Relaxed structures from a DFT study of these cases:
- C on O's site with added H near the interface of amorphous Al2O3 on amorphous InGaZnO4
- C on O's site near the interface of amorphous Al2O3 on amorphous InGaZnO4

They can include metastable forms and reference structures, such as a clean host or a free molecule. Learned potentials proposed many of the starting structures, and made any amorphous part.

A periodic cell (Al52CGa20HIn20O157Zn20, charge +5), relaxed in r2SCAN:
271
Lattice="11 0 0 0 11 0 0 0 25.6374" pbc="T T T"
O 0.276 10.081 0.136
Ga 8.375 3.631 0.249
O 7.56 9.541 0.278
In 2.61 4.016 0.46
Zn 3.559 0.455 0.553
Zn 6.919 0.334 0.674
O 5.709 7.218 0.674
Ga 5.74 5.316 1.04
In 3.568 7.519 1.017
In 9.439 9.132 1.001
O 9.032 5.176 1.133
In 10.972 6.098 1.113
O 1.356 7.772 1.095
O 5.847 3.2 1.181
O 3.879 5.397 1.315
O 9.183 2.491 1.542
Zn 0.073 2.701 1.49
O 3.312 9.828 1.563
Zn 1.418 9.786 1.75
O 3.32 2.089 1.754
O 1.061 4.331 2.03
O 0.841 1.007 2.294
O 5.796 0.315 2.372
Ga 5.158 2.068 2.392
O 9.636 7.507 2.428
O 8.961 10.548 2.544
O 6.431 5.554 2.825
Zn 8.473 5.798 2.924
O 4.309 7.721 3.021
Ga 10.473 0.259 3.279
Ga 2.296 1.747 3.281
Zn 8.948 2.861 3.384
In 4.32 9.839 3.371
O 0.477 9.632 3.508
O 1.025 6.577 3.581
Zn 4.974 4.669 3.838
Ga 1.494 4.777 3.842
Ga 10.754 7.886 3.838
O 7.382 1.952 3.908
O 4.666 2.716 4.037
In 7.394 10.865 3.978
Zn 2.798 7.188 4.087
In 6.042 7.282 4.213
O 3.013 0.346 4.309
O 1.529 3.004 4.302
O 9.511 4.424 4.339
O 3.252 5.291 4.41
O 6.034 9.376 4.45
O 10.11 1.437 4.628
O 7.98 6.857 4.863
Ga 6.193 2.566 5.134
O 2.994 8.802 5.116
Zn 1.581 10.082 5.127
O 6.303 4.348 5.458
Zn 10.994 3.192 5.561
O 10.588 8 5.63
O 8.381 10.227 5.775
Zn 4.054 0.623 5.913
In 8.359 5.024 5.945
O 5.968 0.994 6.011
O 1.044 4.903 6.006
O 5.105 6.793 6.073
In 3.114 4.921 6.549
In 8.686 8.184 6.452
In 9.821 0.63 6.551
O 1.458 1.796 6.577
O 0.522 10.455 6.644
Zn 0.277 6.504 6.696
In 3.889 8.213 6.9
O 3.566 2.065 7.232
O 9.87 2.761 7.221
Zn 5.679 5.328 7.312
O 4.365 10.267 7.302
C 2.245 2.245 7.387
O 9.419 6.284 7.407
In 6.635 10.564 7.398
O 1.729 7.662 7.605
O 7.099 8.553 7.724
O 7.435 4.437 7.753
Ga 0.789 9.265 7.957
O 8.405 0.53 8.131
O 1.998 2.962 8.432
In 7.994 2.59 8.56
O 10.098 9.085 8.738
O 6.048 1.965 8.884
Ga 4.353 2.482 8.912
Zn 8.46 5.553 9.02
O 4.228 8.213 9.028
In 10.992 3.179 9.084
O 5.862 5.987 9.219
Ga 4.03 10.074 9.166
O 2.047 9.804 9.272
Zn 2.272 7.646 9.547
O 10.995 1.131 9.559
In 6.373 8.048 9.622
O 5.92 10.197 9.629
O 3.675 0.889 9.807
O 9.157 3.825 9.872
In 9.414 10.886 9.934
Zn 1.613 0.412 10.219
Ga 9.955 7.945 10.231
O 4.006 3.65 10.278
O 8.3 7.055 10.283
Ga 4.705 5.357 10.459
O 0.541 7.112 10.453
Zn 6.306 0.863 10.571
O 8.13 1.363 10.637
H 3.889 0.993 10.767
O 0.933 4.055 10.754
O 3.221 6.5 10.796
Ga 2.484 3.266 11.387
O 9.739 9.415 11.387
O 2.097 1.518 11.73
In 8.989 2.79 11.84
In 1.375 5.855 11.889
O 3.359 9.424 11.861
O 5.494 5.953 12.047
Ga 4.258 7.605 12.003
O 5.893 8.526 12.022
O 5.206 1.179 12.138
Zn 7.607 6.294 12.069
O 8.308 4.588 12.543
Zn 4.949 10.313 12.591
O 2.775 4.457 12.707
O 10.145 1.324 12.797
Ga 0.952 1.282 13.141
Ga 9.766 8.951 13.171
O 8.299 7.762 13.265
Ga 2.22 9.103 13.318
O 3.175 7.309 13.44
O 0.512 8.193 13.401
Zn 4.399 4.963 13.496
Ga 5.891 2.02 13.617
O 0.209 5.575 13.615
O 7.753 2.178 13.706
Ga 6.703 8.462 13.832
O 5.874 3.825 13.933
O 1.454 10.736 13.913
Al 7.705 4.084 14.133
O 6.262 10.232 14.095
O 0.973 2.701 14.257
Al 10.982 4.11 14.5
Al 0.508 6.954 14.697
O 9.508 9.967 14.651
In 9.258 1.073 14.82
O 9.329 3.759 14.977
O 3.114 9.247 15.026
O 7.423 5.624 15.05
O 5.688 7.649 15.227
O 5.287 1.484 15.315
Al 3.613 7.53 15.306
O 4.13 5.737 15.356
O 1.939 6.746 15.634
O 10.149 7.242 15.731
Al 1.963 10.437 15.668
Al 6.151 10.979 15.696
O 3.056 3.432 15.812
Al 5.814 5.768 15.878
Al 1.395 2.557 16.092
O 0.68 4.336 16.132
Al 2.502 5.086 16.095
O 7.794 0.349 16.235
O 2.218 1.036 16.246
Al 8.554 6.522 16.153
Al 9.806 9.009 16.195
O 8.122 8.309 16.332
O 0.491 9.657 16.342
O 10.513 1.911 16.419
Al 4.584 2.789 16.378
Al 9.634 3.483 16.812
O 5.721 4.141 16.755
O 5.482 9.791 16.79
Al 6.48 8.285 16.951
O 8.849 5.117 17.241
O 7.98 2.795 17.329
O 3.897 7.698 17.264
O 6.652 6.449 17.374
O 2.707 10.2 17.621
Al 7.2 4.328 17.698
Al 7.862 1.13 17.819
O 2.515 5.253 17.849
Al 4.156 9.338 17.847
O 4.275 1.945 17.871
O 1.507 2.597 18.049
Al 2.622 1.08 18.113
Al 0.975 9.611 18.053
Al 2.711 6.91 18.354
O 10.125 9.105 18.415
O 10.275 3.491 18.542
O 6.436 0.532 18.634
Al 1.135 4.343 18.614
O 1.353 7.991 18.57
O 9.323 0.814 18.745
Al 10.89 1.794 18.725
O 6.719 8.546 18.718
O 0.867 0.21 18.842
O 0.074 5.758 18.831
Al 9.421 5.074 19.239
Al 7.187 6.84 19.177
Al 10.681 7.443 19.247
O 8.926 6.876 19.32
Al 5.077 1.552 19.428
O 7.425 4.799 19.375
O 4.517 9.378 19.619
Al 9.455 10.277 19.602
O 3.341 0.905 19.841
Al 6.358 10.005 19.791
O 3.434 6.777 19.947
O 1.867 4.279 20.303
O 5.906 2.88 20.38
O 5.923 6.455 20.364
O 0.459 1.897 20.504
O 7.987 10.177 20.492
Al 4.805 7.801 20.742
Al 0.96 0.197 20.751
Al 6.107 4.693 20.801
O 5.579 0.417 20.867
O 2.08 9.821 20.918
Al 3.775 10.509 20.916
O 9.752 4.724 20.952
O 0.111 7.486 20.969
O 10.456 10.325 21.017
Al 2.927 5.508 21.056
Al 1.318 3.049 21.445
O 6.135 8.858 21.454
O 4.352 4.621 21.643
Al 6.526 1.774 21.712
Al 0.04 5.791 21.828
Al 1.671 8.159 21.771
O 3.592 8.231 22.014
Al 7.563 9.613 22.109
O 8.187 2.361 22.151
O 1.806 6.29 22.162
O 7.152 4.883 22.303
O 2.716 2.437 22.411
Al 8.823 4.184 22.387
O 0.47 3.991 22.615
O 0.936 0.442 22.714
O 3.936 10.919 22.712
Al 10.486 10.075 22.764
Al 4.123 3.399 22.898
O 9.004 8.97 22.903
O 7.071 0.142 23.04
O 5.592 2.424 23.101
O 9.783 5.928 23.104
Al 2.559 0.85 23.208
O 0.724 8.822 23.245
Al 4.161 7.931 23.631
Al 8.445 1.483 23.69
Al 6.567 5.766 23.734
O 5.01 6.445 23.655
Al 5.395 10.848 23.726
Al 9.252 7.42 23.775
O 9.808 0.38 23.952
O 9.268 3.538 24.136
O 5.393 9.147 24.24
Al 0.042 3.872 24.278
O 7.574 7.155 24.261
O 4.029 3.465 24.672
O 2.826 8.104 24.744
Al 0.444 0.669 24.775
O 2.239 0.589 24.871
Al 5.726 2.704 25.007
Al 1.036 8.423 24.984
O 7.492 1.95 25.146
O 6.684 4.575 25.093
O 5.215 0.834 25.206
O 0.458 2.405 25.208
O 0.966 5.065 25.167
O 10.263 7.711 25.216
Al 6.571 8.258 25.234

A periodic cell (Al52CGa20HIn20O157Zn20, charge +5), relaxed in r2SCAN:
271
Lattice="11 0 0 0 11 0 0 0 25.6374" pbc="T T T"
O 0.302 10.091 0.139
Ga 8.381 3.667 0.222
O 7.564 9.536 0.279
Zn 3.623 0.42 0.532
In 2.633 3.978 0.487
Zn 6.946 0.334 0.671
O 5.724 7.197 0.694
In 3.578 7.495 1.012
In 9.45 9.184 0.996
Ga 5.746 5.291 1.05
O 1.373 7.779 1.112
O 5.888 3.207 1.17
O 9.041 5.195 1.182
In 10.982 6.12 1.176
O 3.884 5.37 1.354
O 9.171 2.512 1.51
Zn 0.054 2.725 1.474
O 3.303 9.839 1.578
O 3.401 2.098 1.682
Zn 1.412 9.772 1.763
O 1.041 4.306 2.135
O 5.795 0.293 2.349
O 0.83 1.032 2.273
Ga 5.281 2.08 2.425
O 9.603 7.573 2.435
O 8.95 10.626 2.53
O 6.398 5.533 2.857
Zn 8.423 5.89 2.909
O 4.284 7.705 3.014
Ga 2.381 1.647 3.126
Ga 10.455 0.323 3.292
Zn 8.838 2.916 3.31
In 4.33 9.826 3.369
O 0.453 9.686 3.521
O 0.956 6.621 3.558
O 7.244 2.021 3.786
Zn 4.872 4.691 3.837
Ga 1.426 4.817 3.915
Ga 10.703 7.951 3.855
O 4.615 2.729 4.016
In 7.375 10.903 4.002
Zn 2.743 7.215 4.053
O 1.644 2.92 4.225
In 6.022 7.287 4.202
O 3.027 0.346 4.293
O 9.394 4.399 4.386
O 6.049 9.365 4.414
O 3.175 5.324 4.462
O 10.084 1.522 4.635
O 7.977 6.897 4.833
H 1.821 2.583 5.135
Ga 6.134 2.59 5.137
O 2.996 8.803 5.098
Zn 1.591 10.083 5.13
O 6.193 4.36 5.508
Zn 10.656 3.324 5.598
O 10.571 8.043 5.648
O 8.452 10.251 5.711
Zn 4.064 0.649 5.915
O 6.015 0.951 5.911
O 0.918 4.856 5.856
In 8.219 5.099 5.948
O 5.117 6.796 6.064
O 1.503 1.928 6.476
In 8.672 8.242 6.487
In 9.853 0.613 6.561
In 3.017 5.12 6.649
Zn 0.219 6.496 6.665
O 0.598 10.509 6.671
In 3.913 8.233 6.886
O 3.61 2.237 7.124
O 4.368 10.278 7.249
C 2.296 2.368 7.315
O 9.867 2.701 7.296
Zn 5.667 5.37 7.353
O 9.377 6.277 7.376
O 1.704 7.602 7.546
In 6.586 10.645 7.495
O 7.051 8.597 7.696
O 7.415 4.412 7.779
Ga 0.77 9.231 7.936
O 8.436 0.494 8.132
O 2 3.023 8.366
In 7.994 2.561 8.593
O 10.053 9.028 8.662
O 6.052 1.834 8.756
Ga 4.334 2.316 8.944
Zn 8.485 5.516 9.026
O 4.215 8.244 8.999
Ga 3.99 10.11 9.142
In 0.022 3.081 9.155
O 5.817 5.999 9.214
O 1.972 9.67 9.299
Zn 2.247 7.635 9.531
O 3.539 0.826 9.589
O 0.049 1.044 9.581
In 6.35 8.06 9.616
O 5.914 10.196 9.629
O 9.182 3.802 9.885
In 9.418 10.874 9.945
Zn 1.73 0.372 10.237
O 4.062 3.602 10.233
Ga 9.948 7.9 10.176
O 8.276 7.035 10.251
O 0.497 6.996 10.389
Ga 4.684 5.33 10.464
Zn 6.221 0.868 10.587
O 8.089 1.359 10.619
O 1.018 3.929 10.773
O 3.209 6.499 10.781
O 9.744 9.367 11.336
Ga 2.605 3.146 11.407
O 2.138 1.444 11.793
In 1.387 5.752 11.821
In 8.95 2.768 11.857
O 3.32 9.417 11.875
O 5.493 5.958 12.029
Ga 4.23 7.62 11.991
O 5.857 8.549 11.991
Zn 7.583 6.287 12.051
O 5.242 1.234 12.185
O 8.308 4.592 12.541
Zn 4.871 10.386 12.555
O 2.852 4.424 12.66
O 10.135 1.314 12.793
Ga 0.945 1.263 13.144
Ga 9.754 8.918 13.122
O 8.26 7.77 13.233
Ga 2.201 9.102 13.335
O 0.505 8.178 13.371
Zn 4.423 4.988 13.508
O 3.198 7.304 13.457
O 0.257 5.538 13.579
Ga 5.912 2.045 13.655
O 7.775 2.197 13.737
Ga 6.658 8.483 13.788
O 5.896 3.852 13.972
O 1.406 10.715 13.951
Al 7.724 4.106 14.146
O 6.216 10.243 14.084
O 0.977 2.683 14.265
Al -0.001 4.098 14.496
Al 0.53 6.927 14.649
O 9.498 9.958 14.588
In 9.272 1.068 14.822
O 9.346 3.789 14.984
O 3.088 9.24 15.048
O 7.438 5.636 15.068
O 5.703 7.66 15.231
O 5.308 1.501 15.348
Al 3.617 7.53 15.309
O 4.141 5.739 15.375
O 1.938 6.737 15.628
O 10.152 7.231 15.66
Al 1.94 10.43 15.691
Al 6.152 10.978 15.691
O 3.062 3.43 15.823
Al 5.827 5.776 15.891
Al 1.402 2.553 16.097
O 0.686 4.332 16.135
Al 2.508 5.085 16.102
Al 9.81 8.998 16.093
O 7.805 0.334 16.232
Al 8.574 6.521 16.157
O 2.217 1.03 16.264
O 10.515 1.912 16.42
Al 4.594 2.801 16.397
O 8.159 8.309 16.364
O 0.451 9.669 16.376
Al 9.654 3.494 16.814
O 5.729 4.153 16.784
O 5.489 9.797 16.8
Al 6.501 8.296 16.952
O 7.997 2.797 17.324
O 8.867 5.127 17.256
O 3.904 7.699 17.267
O 6.666 6.463 17.386
O 2.694 10.192 17.638
Al 7.22 4.329 17.707
Al 7.879 1.129 17.813
Al 4.154 9.34 17.845
O 4.274 1.95 17.884
O 2.52 5.254 17.856
Al 2.622 1.077 18.125
O 1.51 2.599 18.063
Al 0.953 9.606 18.088
Al 2.723 6.91 18.358
O 10.165 9.102 18.53
O 6.451 0.543 18.64
O 10.283 3.495 18.555
Al 1.145 4.347 18.628
O 1.369 7.984 18.582
Al 10.898 1.802 18.747
O 6.736 8.558 18.726
O 9.331 0.821 18.762
O 0.875 0.22 18.87
O 0.086 5.76 18.865
Al 7.204 6.853 19.18
Al 9.433 5.074 19.266
Al 10.692 7.451 19.28
Al 5.086 1.556 19.43
O 7.444 4.795 19.386
O 8.938 6.87 19.358
O 4.528 9.386 19.623
Al 9.47 10.294 19.64
Al 6.372 10.017 19.791
O 3.353 0.906 19.854
O 3.455 6.779 19.949
O 1.888 4.284 20.315
O 5.916 2.891 20.377
O 5.944 6.463 20.37
O 0.471 1.911 20.532
O 7.993 10.181 20.509
Al 4.818 7.807 20.738
Al 0.969 0.211 20.773
Al 6.126 4.703 20.798
O 5.597 0.427 20.877
O 2.085 9.833 20.945
Al 3.784 10.51 20.921
O 9.775 4.711 20.981
O 0.13 7.492 20.998
Al 2.947 5.515 21.061
O 10.457 10.368 21.063
Al 1.341 3.063 21.464
O 6.139 8.859 21.471
O 4.374 4.631 21.649
Al 6.534 1.796 21.7
Al 0.066 5.797 21.844
Al 1.686 8.163 21.785
O 3.607 8.233 22.018
Al 7.581 9.589 22.111
O 8.199 2.347 22.181
O 1.835 6.298 22.175
O 7.171 4.883 22.308
O 2.743 2.439 22.417
Al 8.838 4.174 22.408
O 0.523 4.015 22.647
O 3.952 10.912 22.719
O 0.952 0.456 22.763
Al 10.5 10.071 22.792
Al 4.143 3.41 22.903
O 9.021 8.964 22.916
O 7.094 0.107 23.061
O 5.61 2.429 23.098
O 9.825 5.95 23.123
Al 2.589 0.858 23.223
O 0.743 8.826 23.264
Al 4.169 7.919 23.633
Al 8.415 1.396 23.683
Al 6.585 5.768 23.733
O 5.023 6.437 23.677
Al 5.413 10.821 23.721
Al 9.273 7.423 23.798
O 9.816 0.365 23.98
O 9.296 3.613 24.158
Al 0.065 3.905 24.3
O 7.59 7.154 24.269
O 5.392 9.13 24.261
O 4.058 3.477 24.677
Al 0.474 0.682 24.762
O 2.835 8.086 24.752
O 2.272 0.613 24.889
Al 5.747 2.693 24.996
Al 1.047 8.423 24.997
O 7.512 1.949 25.131
O 6.712 4.585 25.096
O 5.251 0.825 25.188
O 0.477 2.419 25.211
O 10.276 7.722 25.244
Al 6.579 8.243 25.247
O 0.987 5.056 25.255

A periodic cell (Al52CGa20HIn20O157Zn20, charge +5), relaxed in r2SCAN:
271
Lattice="11 0 0 0 11 0 0 0 25.6374" pbc="T T T"
O 0.352 10.092 0.105
Ga 8.398 3.654 0.262
O 7.612 9.541 0.292
In 2.654 4.04 0.454
Zn 6.975 0.344 0.579
Zn 3.618 0.432 0.564
O 5.727 7.258 0.651
In 9.523 9.134 0.941
Ga 5.789 5.369 1.021
In 3.619 7.561 1.045
O 9.082 5.197 1.117
In 0.029 6.107 1.111
O 1.408 7.797 1.081
O 5.913 3.207 1.177
O 3.925 5.427 1.317
O 9.207 2.505 1.537
Zn 0.103 2.675 1.472
O 3.381 9.82 1.605
Zn 1.476 9.816 1.73
O 3.398 2.07 1.756
O 1.104 4.296 2.009
O 5.881 0.292 2.331
O 0.932 1.013 2.285
Ga 5.225 2.052 2.363
O 9.713 7.529 2.405
O 9.126 10.592 2.428
O 6.49 5.609 2.787
Zn 8.499 5.856 2.897
O 4.451 7.762 3.083
Ga 10.591 0.261 3.3
Ga 2.375 1.751 3.285
Zn 9.004 2.853 3.386
In 4.35 9.85 3.444
O 1.148 6.582 3.49
O 0.568 9.637 3.51
Zn 5.047 4.682 3.73
In 7.536 10.822 3.731
Ga 1.553 4.777 3.799
Ga 10.871 7.871 3.791
O 7.476 1.885 3.969
O 4.758 2.714 4.006
Zn 2.916 7.164 4.131
O 1.652 3.015 4.324
O 9.599 4.419 4.308
O 3.327 5.262 4.324
O 3.068 0.356 4.353
In 6.09 7.309 4.381
O 10.195 1.467 4.6
O 6.102 9.525 4.591
O 8.065 6.873 4.826
Ga 6.274 2.616 5.11
O 3.034 8.799 5.143
Zn 1.599 10.037 5.193
O 6.393 4.417 5.358
Zn 0.042 3.222 5.536
O 8.584 10.178 5.549
O 10.761 7.929 5.585
Zn 4.155 0.714 5.901
O 1.111 4.913 5.936
In 8.461 5.031 5.911
O 4.963 6.769 6.105
O 5.97 1.298 6.299
In 3.177 4.698 6.414
In 9.841 0.689 6.542
In 8.92 8.134 6.47
O 1.343 1.766 6.572
O 0.474 10.425 6.654
In 6.768 10.364 6.722
Zn 0.458 6.498 6.755
In 3.79 8.209 7.011
O 9.873 2.773 7.2
Zn 5.681 5.209 7.209
O 4.62 10.216 7.163
O 3.448 1.96 7.253
O 9.582 6.2 7.383
O 7.074 8.375 7.354
C 2.131 1.996 7.469
O 7.485 4.481 7.682
O 1.733 7.776 7.693
O 8.193 0.549 7.888
Ga 0.626 9.313 8.05
In 7.806 2.551 8.455
O 9.83 8.939 8.534
O 1.877 2.344 8.682
Ga 4.157 2.389 8.966
Zn 8.658 5.412 8.97
O 5.581 5.943 9.045
Ga 4.826 10.218 9.03
In 10.89 2.953 9.128
O 4.287 8.458 9.125
O 5.913 2.583 9.21
In 6.455 7.825 9.282
O 10.475 0.863 9.461
O 1.539 9.794 9.549
O 6.579 9.944 9.62
H 0.257 0.358 9.74
Zn 2.2 7.926 9.699
O 4.092 0.681 9.801
O 9.065 3.67 9.827
In 8.672 10.658 9.804
Ga 9.848 7.903 10.124
O 3.7 3.694 10.188
O 8.228 6.916 10.173
Ga 4.52 5.342 10.378
O 0.406 7.049 10.352
O 7.841 1.356 10.638
O 0.773 3.965 10.744
Zn 2.512 10.906 10.746
Zn 5.953 1.422 10.802
O 3.118 6.606 10.764
O 9.547 9.361 11.245
Ga 2.347 3.206 11.396
O 1.88 1.472 11.615
In 8.837 2.73 11.804
In 1.253 5.812 11.764
O 5.402 5.953 11.926
O 3.239 9.531 11.94
Zn 7.5 6.28 12.019
Ga 4.232 7.598 11.996
O 5.742 8.607 12.21
O 5.004 1.271 12.418
O 8.22 4.575 12.495
O 2.698 4.485 12.631
Zn 4.931 10.37 12.71
O 10.03 1.348 12.814
Ga 9.662 8.923 13.032
Ga 0.836 1.242 13.105
O 8.199 7.743 13.215
O 0.431 8.184 13.328
O 3.156 7.356 13.444
Ga 2.134 9.086 13.379
Zn 4.313 4.969 13.467
O 0.163 5.547 13.542
Ga 5.82 2.089 13.807
O 7.677 2.216 13.759
Ga 6.649 8.492 13.887
O 1.37 10.739 13.944
O 5.821 3.911 13.989
Al 7.68 4.125 14.123
O 0.967 2.682 14.205
O 6.272 10.277 14.205
Al 10.957 4.084 14.44
O 9.447 9.969 14.507
Al 0.455 6.924 14.615
In 9.197 1.084 14.816
O 9.305 3.798 14.949
O 7.394 5.646 15.062
O 3.025 9.249 15.073
O 4.084 5.746 15.344
Al 3.564 7.536 15.314
O 5.65 7.659 15.281
O 5.306 1.525 15.496
O 1.874 6.743 15.584
O 10.095 7.253 15.637
Al 1.883 10.453 15.704
Al 6.161 0.001 15.804
O 3.026 3.437 15.819
Al 5.774 5.776 15.878
Al 9.748 9.024 16.007
Al 1.361 2.555 16.068
O 0.647 4.332 16.08
Al 2.448 5.094 16.072
Al 8.526 6.537 16.152
O 7.835 0.321 16.295
O 2.191 1.044 16.271
O 8.101 8.336 16.322
O 10.487 1.93 16.37
O 0.372 9.703 16.375
Al 4.534 2.834 16.479
Al 9.634 3.511 16.783
O 5.678 4.183 16.814
O 5.448 9.793 16.844
Al 6.458 8.292 16.971
O 8.854 5.142 17.237
O 7.969 2.82 17.3
O 3.85 7.696 17.263
O 6.663 6.459 17.383
O 2.639 10.197 17.639
Al 7.199 4.357 17.693
Al 7.87 1.169 17.849
O 2.48 5.262 17.828
Al 4.092 9.335 17.852
O 4.204 1.99 17.957
Al 2.57 1.083 18.148
O 1.47 2.613 18.058
Al 0.892 9.616 18.091
Al 2.681 6.909 18.361
O 10.258 3.511 18.534
O 6.419 0.569 18.63
Al 1.129 4.355 18.63
O 1.337 7.994 18.574
O 10.148 9.123 18.594
O 6.728 8.554 18.733
O 9.316 0.868 18.798
Al 10.878 1.831 18.778
O 0.846 0.24 18.872
O 0.077 5.772 18.864
Al 9.422 5.081 19.245
Al 7.193 6.853 19.185
O 8.923 6.871 19.349
Al 10.668 7.463 19.293
O 7.436 4.79 19.38
Al 5.049 1.559 19.469
O 4.506 9.378 19.616
Al 9.459 10.334 19.667
Al 6.353 10.02 19.784
O 3.298 0.89 19.892
O 3.438 6.783 19.94
O 1.896 4.291 20.305
O 5.911 2.874 20.407
O 5.928 6.452 20.361
O 0.472 1.928 20.543
O 7.971 10.219 20.506
Al 4.818 7.806 20.729
Al 0.978 0.223 20.777
Al 6.125 4.69 20.796
O 5.567 0.413 20.871
O 2.057 9.815 20.935
Al 3.761 10.478 20.935
O 9.777 4.724 20.956
O 0.107 7.486 21.012
Al 2.95 5.521 21.06
O 10.446 10.415 21.086
Al 1.362 3.07 21.458
O 6.148 8.857 21.45
O 4.375 4.639 21.647
Al 6.556 1.754 21.724
Al 0.065 5.787 21.836
Al 1.676 8.165 21.779
O 3.612 8.257 22.005
O 8.214 2.381 22.134
Al 7.568 9.627 22.113
O 1.833 6.304 22.169
O 7.172 4.896 22.299
O 2.756 2.461 22.424
Al 8.838 4.194 22.374
O 0.515 4.016 22.621
O 3.947 10.915 22.724
O 0.976 0.47 22.772
Al 10.494 10.09 22.803
Al 4.163 3.421 22.901
O 9.013 8.982 22.916
O 7.085 0.17 23.019
O 5.62 2.433 23.107
O 9.803 5.907 23.121
Al 2.609 0.884 23.23
O 0.747 8.838 23.248
O 5.043 6.469 23.641
Al 4.204 7.961 23.619
Al 8.533 1.575 23.695
Al 6.596 5.787 23.722
Al 5.422 10.872 23.708
Al 9.286 7.419 23.765
O 9.831 0.401 23.981
O 9.298 3.508 24.122
O 5.447 9.171 24.223
Al 0.07 3.896 24.277
O 7.612 7.163 24.265
Al 0.503 0.691 24.747
O 4.074 3.494 24.677
O 2.885 8.143 24.748
O 2.301 0.644 24.898
Al 5.763 2.723 25.003
Al 1.098 8.437 24.971
O 7.525 1.976 25.133
O 6.72 4.604 25.09
O 5.253 0.846 25.199
O 0.492 2.426 25.195
O 1.007 5.086 25.161
O 10.32 7.708 25.192
Al 6.614 8.281 25.221
